DFT results

transition-state theory on RPBE predicts that one Au adatom at the A step of Co(0001), the step with a square microfacet (remark: the same calculation in r2SCAN+rVV10 missed its lab check on barriers; the prefactor is assumed, and may be tenfold off) has a rate constant k(25 °C) per path for descent of the step by the exchange mechanism of 71 s⁻¹, a rate constant k(100 °C) per path for descent of the step by the exchange mechanism of 7600 s⁻¹, a rate constant k(250 °C) per path for descent of the step by the exchange mechanism of 1.6e+06 s⁻¹ and a rate constant k(400 °C) per path for descent of the step by the exchange mechanism of 3e+07 s⁻¹.
ωB97M-V//ωB97X-D3(BJ) gives the gas-phase dissociative ionization e⁻ + SiEt(OMe)3 → Si(OMe)3⁺ + C2H5 + 2 e⁻ (remark: not checked against measurements) an Eth (thermochemical, 0 K) of 9.99 eV.